Pt3PdGeSi3 [#6] | GGA-PBEsol | average DOS within approximately ±0.2 eV of the Fermi level 0.242 states/eV per atom
VTiC2 [#187] | LDA | average DOS within approximately ±0.2 eV of the Fermi level 0.489 states/eV per atom | Fermi velocity averaged over the Fermi surface 4.165 10⁵ m/s
Ni2In3 [P-3m1], at 16 GPa | PBE+SOC | average DOS within approximately ±0.2 eV of the Fermi level 0.294 states/eV per atom
MgAg2In [#225] | r²SCAN | average DOS within approximately ±0.2 eV of the Fermi level 0.195 states/eV per atom | Fermi velocity averaged over the Fermi surface 14.66 10⁵ m/s
AuAg7InBi [#6] | PBEsol+D3(BJ) | average DOS within approximately ±0.2 eV of the Fermi level 0.287 states/eV per atom
SnWSe5 [#107] | r²SCAN | average DOS within approximately ±0.2 eV of the Fermi level 0.389 states/eV per atom
gadolinium orthoferrite [#221], under an applied pressure of 20 GPa | GGA-PBE | average DOS within approximately ±0.2 eV of the Fermi level 0.470 states/eV per atom | near-E_F spin polarization -66.99 % | maximum spin magnetic moment on a single atom 6.990 μ_B
MoRu2Ir2Al4 [#156], +3% [0001] uniaxial strain, lateral dimensions fixed | LDA | average DOS within approximately ±0.2 eV of the Fermi level 0.719 states/eV per atom | strain-induced change in total energy 9.873 meV/atom | stress along the uniaxial loading direction (positive for tension) 6.497 GPa
MnFeCo3Ni3 [P-4m2] | GGA-PBEsol | average DOS within approximately ±0.2 eV of the Fermi level 1.163 states/eV per atom | near-E_F spin polarization -3.51 % | maximum spin magnetic moment on a single atom 2.755 μ_B
PtSiCSn [#156], under an applied pressure of 12 GPa | GGA-PBEsol | average DOS within approximately ±0.2 eV of the Fermi level 0.261 states/eV per atom
YIn3Si2 [#191] | GGA-PBEsol | average DOS within approximately ±0.2 eV of the Fermi level 0.588 states/eV per atom
TmAu [Pm-3m] | PBE+D3+U (remark: doubtful: the average over energy may be far from the value at the Fermi level itself, and can even change the other way) | average DOS within approximately ±0.2 eV of the Fermi level 3.979 states/eV per atom | Fermi velocity averaged over the Fermi surface 1.224 10⁵ m/s | near-E_F spin polarization -85.69 %